[r2SCAN on HSE06 geometries] rutile TiO2 in P42/mnm, vanadium atom occupying a Ti lattice site, charge -1, spin 1, about D2h symmetry, nucleus: Ti with 6 O at 1.93 to 2.00 Å, 3.57 Å from the atom with the most spin, mean of 4 alike (remark: hardly checked against measurements for such a metal; in a test radical the isotropic part was over 25% off the all-electron value): A_iso(⁴⁷Ti) = -0.49 MHz, A_dip(⁴⁷Ti) (A∥ = A_iso + 2A_dip) = -0.18 MHz